Simulation summary

formula, symmetry, system, theory, remark, result
monoclinic C2As2F12N2Te4, P2_1/c, at a pressure of 8 GPa, DSH, -, calculated bandgap 2.23 eV
tetragonal HfTi4MoSi4, P4/m, "+2.4% [110] uniaxial strain, lateral dimensions fixed", PBEsol, -, calculated bandgap 0.00 eV
cubic V3Al, Pm-3n, +0.5% biaxial strain parallel to (001), PBEsol+DMFT, -, highest long-lived on-site d-electron moment in the paramagnetic (PM) phase 0.436 μ_B; maximum equal-time d-shell moment 1.938 μ_B; effective mass enhancement 1.400
tetragonal SnTiO3, I4/m, -, TPSS, doubtful: it includes the strain energy of another functional's geometry, E_f -2.36 eV atom⁻¹
HfTaZr, Imma, -, PET-MAD-S 1.6 (machine-learned potential), -, E_f 0.20 eV atom⁻¹
monoclinic Mn2GeBr6, C2/m, -, r²SCAN, -, calculated bandgap 2.50 eV
tetragonal TaZrTi2O8, P422, -, LDA, -, electronic density of states near the Fermi level (within about 0.4 eV) 0.476 states/eV per atom; spin polarisation near the Fermi level 47.06 %; largest atomic spin magnetic moment 0.386 μ_B
tetragonal NbW6Al, P4/mmm, +2.4% biaxial strain parallel to (001), TM, -, electronic density of states near the Fermi level (within about 0.2 eV) 0.789 states/eV per atom
monoclinic KVO2, C2/m, fixed KCrO2 cell, PBEsol, -, nearest-neighbor distance averaged over all atoms 2.171 angstrom; average V-site bond length (6 nearest neighbors) 2.038 angstrom
monoclinic C6N4, P2_1/c, +1.6% biaxial strain parallel to (010), r²SCAN+D3(BJ), doubtful, hole eff. mass (directional harmonic avg.) 2.220 m0
orthorhombic MnGaNO, Pca2_1, fixed ZnGaNO cell, r²SCAN, -, threshold energy for strong absorption (10 per micrometer) 3.999 eV; n(589 nm) 2.246; n(193 nm) 2.393; absorption index k at 193 nm 0.974
MgHg3SSe3, P3m1, -, PET-OMat-S (machine-learned potential), -, frequency of the lowest Γ-point optical mode (negative values denote imaginary frequencies) 20.59 cm^-1
ZnRh7, Fm-3m, -, PBEsol, -, E_f -0.07 eV atom⁻¹
orthorhombic La2Sc2HfZrPt4, C222, "+4.5% shear, axes [100] and [001]", r²SCAN+SOC, -, electronic density of states near the Fermi level (within about 0.2 eV) 0.845 states/eV per atom
Mg2ScWO6, R3, -, r²SCAN+rVV10, -, calculated bandgap 0.00 eV
monoclinic LiYBr4, P2/m, "+2% [010] uniaxial strain, lateral dimensions fixed", HSE06+BSE, -, binding energy of the first direct exciton 0.830 eV; refractive index n at 589 nm with electron-hole interaction 2.013